First-principles data

When an ordered monolayer of the thiol C6H6S (R-SH → RS* + ½ H2, R = phenyl) on bare CoSi2(111), ending in a Si-Co-Si trilayer is calculated with optB88-vdW on rev-vdW-DF2 geometries (remark: not checked against measurements; a small difference, which magnifies errors), the ΔE per added molecule (3.28 → 4.10 molecules/nm², ΔE < 0 favorable) is -1.1 eV.

When an ordered monolayer of the thiol C11H22S (R-SH → RS* + ½ H2, R = undec-10-enyl) on unmodified tantalum (110) is calculated with optB88-vdW on rev-vdW-DF2 geometries (remark: not checked against measurements; a small difference, which magnifies errors), the ΔE per added molecule (3.72 → 4.35 molecules/nm², ΔE < 0 favorable) is -3.7 eV and the ΔE per added molecule (4.35 → 5.21 molecules/nm², ΔE < 0 favorable) is -3.0 eV.

When an ordered monolayer of the phosphonic acid C8H19O3P (R-PO(OH)2 → RPO3H* + H*, R = octyl, H* on a surface anion) on pristine (110) surface of rutile SnO$_2$ is calculated with r2SCAN+rVV10 on rev-vdW-DF2 geometries (remark: not checked against measurements; sensitive to the slab's thickness; a small difference, which magnifies errors; at one density or more, a proton has passed between the heads, so the equation gives their average form; at one density or more, protons moved, so the layer isn't quite the equation's product), the ΔE per added molecule (2.33 → 3.11 molecules/nm², ΔE < 0 favorable) is -2.7 eV.

When an ordered monolayer of the phosphonic acid C10H6F17O3P (R-PO(OH)2 → RPO3H* + ½ H2, R = 1H,1H,2H,2H-perfluorodecyl) on bare Pt(111) is calculated with rev-vdW-DF2 (remark: not checked against measurements; a small difference, which magnifies errors), the ΔE per added molecule (2.50 → 3.00 molecules/nm², ΔE < 0 favorable) is -1.8 eV and the ΔE per added molecule (3.00 → 3.75 molecules/nm², ΔE < 0 favorable) is -1.1 eV.

We ran rev-vdW-DF2 on an ordered monolayer of the alcohol C8H18O (R-OH → RO* + H*, R = octyl, H* on a surface anion) on bare RuO2(110) (remark: not checked against measurements; r2SCAN+rVV10's magnetism here may be an artefact; a small difference, which magnifies errors; at one density or more, without spin, though the layer may be magnetic) and found that its ΔE per added molecule (2.55 → 3.40 molecules/nm², ΔE < 0 favorable) is -1.7 eV.

When an ordered monolayer of the phosphonic acid C11H26NO3P (R-PO(OH)2 → RPO3H* + H*, R = 11-aminoundecyl, H* on a surface anion) on bare monoclinic WO3(001) is calculated with BEEF-vdW on rev-vdW-DF2 geometries (remark: not checked against measurements; a small difference, which magnifies errors; at one density or more, protons moved, so the layer isn't quite the equation's product), the ΔE per added molecule (1.84 → 3.69 molecules/nm², ΔE < 0 favorable) is -1.8 eV.

When an ordered monolayer of the carboxylic acid C11H5F17O2 (R-COOH → RCOO* + H*, R = 1H,1H,2H,2H-perfluorodecyl, H* on a surface anion) on bare wurtzite ZnO(10$\bar{1}$0) is calculated with r2SCAN+rVV10 on rev-vdW-DF2 geometries (remark: not checked against measurements; a small difference, which magnifies errors), the ΔE per added molecule (1.99 → 2.39 molecules/nm², ΔE < 0 favorable) is -3.6 eV and the ΔE per added molecule (2.39 → 2.98 molecules/nm², ΔE < 0 favorable) is -3.2 eV.

When an ordered monolayer of the thiol C6HF5S (R-SH → RS* + ½ H2, R = pentafluorophenyl) on clean (110) facet of NiAl is calculated with r2SCAN+rVV10 on rev-vdW-DF2 geometries (remark: not checked against measurements; a small difference, which magnifies errors), the ΔE per added molecule (2.89 → 3.46 molecules/nm², ΔE < 0 favorable) is -1.6 eV and the ΔE per added molecule (3.46 → 4.33 molecules/nm², ΔE < 0 favorable) is -1.3 eV.

We ran rev-vdW-DF2 on an ordered monolayer of the carboxylic acid C13H10O2 (R-COOH → RCOO* + ½ H2, R = biphenyl-4-yl) on unmodified aluminum (111) (remark: not checked against measurements; a thicker slab binds a little more weakly; a small difference, which magnifies errors) and found that its ΔE per added molecule (3.63 → 4.15 molecules/nm², ΔE < 0 favorable) is -2.8 eV and its ΔE per added molecule (4.15 → 4.84 molecules/nm², ΔE < 0 favorable) is -2.7 eV.

We ran rev-vdW-DF2 on an ordered monolayer of the silanetriol C11H27NO3Si (O-H* + R-Si(OH)3 → O-Si(OH)2R* + H2O, R = 11-aminoundecyl) on hydroxylated α-quartz SiO$_2$(0001) (9.7 geminal silanols/nm²) (remark: not checked against measurements; the silanes aren't cross-linked; a small difference, which magnifies errors; at one density or more, includes a rearrangement of the surface) and found that its ΔE per added molecule (3.25 → 4.87 molecules/nm², ΔE < 0 favorable) is -1.3 eV.

When an ordered monolayer of the phosphonic acid C4H11O3P (R-PO(OH)2 → RPO3H* + ½ H2, R = butyl) on unmodified rhenium (0001) is calculated with rev-vdW-DF2 (remark: not checked against measurements; a small difference, which magnifies errors), the ΔE per added molecule (3.81 → 4.36 molecules/nm², ΔE < 0 favorable) is -2.7 eV and the ΔE per added molecule (4.36 → 5.08 molecules/nm², ΔE < 0 favorable) is -2.9 eV.

When an ordered monolayer of the aminosilane C15H33NSi (O-H* + R-SiMe2(NMe2) → O-SiMe2R* + HNMe2, R = undec-10-enyl) on hydroxylated α-Al$_2$O$_3$(0001) surface with 15.3 bridging OH groups per nm² is calculated with rev-vdW-DF2 (remark: not checked against measurements; a small difference, which magnifies errors), the ΔE per added molecule (2.04 → 2.56 molecules/nm², ΔE < 0 favorable) is -0.7 eV and the ΔE per added molecule (2.56 → 3.41 molecules/nm², ΔE < 0 favorable) is 2.5 eV.

When an ordered monolayer of the thiol C10H5F17S (R-SH → RS* + H*, R = 1H,1H,2H,2H-perfluorodecyl, H* on a surface anion) on bare rutile TiO2(110) is calculated with BEEF-vdW on rev-vdW-DF2 geometries (remark: not checked against measurements; sensitive to the slab's thickness; a small difference, which magnifies errors), the ΔE per added molecule (2.09 → 2.61 molecules/nm², ΔE < 0 favorable) is -0.7 eV.

When an ordered monolayer of the alcohol C18H38O (R-OH → RO* + H*, R = octadecyl, H* on a surface anion) on pristine (010) surface of β-Ga$_2$O$_3$ is calculated with r2SCAN+rVV10 on rev-vdW-DF2 geometries (remark: not checked against measurements; the uncoated surface has a lower, rebuilt form; a small difference, which magnifies errors), the ΔE per added molecule (2.91 → 4.37 molecules/nm², ΔE < 0 favorable) is -3.1 eV.

When an ordered monolayer of the alcohol C4H10O (R-OH → RO* + ½ H2, R = butyl) on unmodified gold (111) is calculated with r2SCAN+rVV10 on rev-vdW-DF2 geometries (remark: not checked against measurements; without the herringbone reconstruction; a small difference, which magnifies errors), the ΔE per added molecule (3.92 → 4.58 molecules/nm², ΔE < 0 favorable) is 0.5 eV and the ΔE per added molecule (4.58 → 5.49 molecules/nm², ΔE < 0 favorable) is 0.7 eV.

We ran BEEF-vdW on rev-vdW-DF2 geometries on an ordered monolayer of the amine C12H27N (R-NH2 → RNH2*, R = dodecyl) on unmodified palladium (111) (remark: not checked against measurements; r2SCAN+rVV10's magnetism here may be an artefact; a small difference, which magnifies errors) and found that its ΔE per added molecule (3.81 → 4.36 molecules/nm², ΔE < 0 favorable) is -0.2 eV and its ΔE per added molecule (4.36 → 5.09 molecules/nm², ΔE < 0 favorable) is 0.2 eV.

When an ordered monolayer of the carboxylic acid C12H25NO2 (R-COOH → RCOO* + ½ H2, R = 11-aminoundecyl) on unmodified tungsten (110) is calculated with rev-vdW-DF2 (remark: not checked against measurements; a small difference, which magnifies errors; at one density or more, a carboxylate has bent over, and binds through its carbon too), the ΔE per added molecule (3.54 → 4.04 molecules/nm², ΔE < 0 favorable) is -2.3 eV and the ΔE per added molecule (4.04 → 4.72 molecules/nm², ΔE < 0 favorable) is -3.6 eV.

We ran r2SCAN+rVV10 on rev-vdW-DF2 geometries on an ordered monolayer of the aminosilane C15H35NOSi (O-H* + R-SiMe2(NMe2) → O-SiMe2R* + HNMe2, R = 11-hydroxyundecyl) on 4H-SiC(0001) slab whose top Si atoms each carry one OH (remark: not checked against measurements; on the hexagonally stacked one of this polytype's two terraces; a small difference, which magnifies errors) and found that its ΔE per added molecule (2.44 → 3.05 molecules/nm², ΔE < 0 favorable) is -0.9 eV.

When an ordered monolayer of the alkene C20H40 (Ge-H* + R-CH=CH2 → Ge-CH2CH2R*, R = octadecyl) on Ge(111), with one H on each top Ge atom is calculated with optB88-vdW on rev-vdW-DF2 geometries (remark: not checked against measurements; a small difference, which magnifies errors), the ΔE per added molecule (3.61 → 4.81 molecules/nm², ΔE < 0 favorable) is -3.7 eV.

We ran rev-vdW-DF2 on an ordered monolayer of the phosphonic acid C6H2F5O3P (R-PO(OH)2 → RPO3H* + ½ H2, R = pentafluorophenyl) on unmodified molybdenum (110) (remark: not checked against measurements; a small difference, which magnifies errors) and found that its ΔE per added molecule (2.86 → 3.58 molecules/nm², ΔE < 0 favorable) is -3.6 eV and its ΔE per added molecule (3.58 → 4.09 molecules/nm², ΔE < 0 favorable) is -4.1 eV.

When an ordered monolayer of the amine C6H7N (R-NH2 → RNH2*, R = phenyl) on unmodified nickel (111) is calculated with optB88-vdW on rev-vdW-DF2 geometries (remark: not checked against measurements; a small difference, which magnifies errors), the ΔE per added molecule (3.21 → 3.85 molecules/nm², ΔE < 0 favorable) is -1.0 eV and the ΔE per added molecule (3.85 → 4.81 molecules/nm², ΔE < 0 favorable) is -0.1 eV.

We ran optB88-vdW on rev-vdW-DF2 geometries on an ordered monolayer of the sulfonic acid C4H10O3S (R-SO3H → RSO3* + ½ H2, R = butyl) on unmodified rhodium (111) (remark: not checked against measurements; a small difference, which magnifies errors) and found that its ΔE per added molecule (3.22 → 4.02 molecules/nm², ΔE < 0 favorable) is -1.5 eV and its ΔE per added molecule (4.02 → 4.60 molecules/nm², ΔE < 0 favorable) is -2.0 eV.

We ran rev-vdW-DF2 on an ordered monolayer of the carboxylic acid C12H22O2 (R-COOH → RCOO* + ½ H2, R = undec-10-enyl) on unmodified cobalt (0001) (remark: not checked against measurements; a small difference, which magnifies errors) and found that its ΔE per added molecule (3.81 → 4.76 molecules/nm², ΔE < 0 favorable) is -1.9 eV and its ΔE per added molecule (4.76 → 5.44 molecules/nm², ΔE < 0 favorable) is -1.3 eV.

We ran optB88-vdW on rev-vdW-DF2 geometries on an ordered monolayer of the sulfonic acid C4H10O3S (R-SO3H → RSO3* + H*, R = butyl, H* on a surface anion) on ZrO$_2$($\bar{1}$11) (monoclinic, clean surface) (remark: not checked against measurements; a small difference, which magnifies errors) and found that its ΔE per added molecule (2.25 → 4.51 molecules/nm², ΔE < 0 favorable) is -2.0 eV.